Simulation summary

According to HSE06 on r²SCAN geometries, a Zn atom (bonded to 4 O at 1.94 to 2.04 Å) in Ga-Zn-O in the amorphous phase (Ga:Zn at. ratio 1:5) (defect-free, quenched sample 5) (remark: such values missed their lab check; a learned potential made the glass) has a quadrupole coupling C_Q of ⁶⁷Zn of 21.0 MHz.
According to HSE06 on r²SCAN geometries, a Zn atom (with a share of the trapped electrons; neighbours O at 1.97, 2.02 and 2.18 Å; nearest metal Zn at 2.45 Å; 1.6 Å from the defect) at an O vacancy with one H 3.9 Å away (charge -1; as H on metal; the missing O was bonded to 1 Ga and 3 Zn; the metals nearest to the vacant site are Zn at 1.5 Å, Zn at 1.6 Å, Zn at 1.8 Å, Zn at 2.0 Å and Zn at 3.3 Å) in Ga-Zn-O in the amorphous phase (Ga:Zn at. ratio 1:2) (remark: such values missed their lab check; a learned potential made the glass; metals trap two of the electrons, and in HSE06 such forms are almost never as stable as charge +1) has a quadrupole coupling C_Q of ⁶⁷Zn of -22.2 MHz and a field-gradient asymmetry η of 0.72.